Calculated properties

Formula  Space group  Case  Theory  Calculated E$_g$ [eV]
ZnLiCl$_3$  C2/m  sheet, number of layers: 1  HSE06+D3  6.3
Y5ZrSb6  C2/m  (010) surface, 19.3 Å film  HSEsol  0.0
Pd6CuAl2  Fmmm  (100) surface, 8.0 Å film  HSE12s  0.0
CoTe  P4/nmm  sheet, 3L  r²SCAN+rVV10  0.0
Al$_3$LaO$_6$  C2/c  -  DFT-HSE06  5.7
In$_2$Zn$_5$Se$_8$  I$\bar{4}$m2  -  r²SCAN0  2.9
AlB2As3  I-4m2  -  HSE12s  1.3
CeCrS3  Pnma  -  DFT-PBEsol  0.0
CuAg2InTiSe4  P-42m  -  DFT-HSE06  2.0
Ga$_2$Zn$_4$Sc  P2/m  -  DFT (LDA)  0.0
LuFrSe$_2$  R$\bar{3}$m  -  mBEEF  2.5
CdSiPAs  Cc  (010) surface plane, 8.1 Å thin film  HISS  1.7
TiNiSi-type AlPdY  -  -  DFT-HSE06  0.0
Al$_3$Ga$_3$Sb$_2$PAs$_3$  Cm  -  GW (G0W0 from r²SCAN)  1.5
KCsPH  P3m1  -  DFT-HSE06  1.7
Hf5N4  I4/m  -  DFT-HSE06  0.0